Calculated properties

When a (010)-oriented surface of Y₂NiAlO₆ in #14 (O-terminated, with O and Y beneath, from the bulk band edges) is calculated with HSE06, the IP is 7.17 eV.
We ran r2SCAN+rVV10 on the (110) surface of HgZn3Se4 in Pmn21 (ending in HgSe over ZnSe, from the bulk band edges) and found that its IP is 5.73 eV.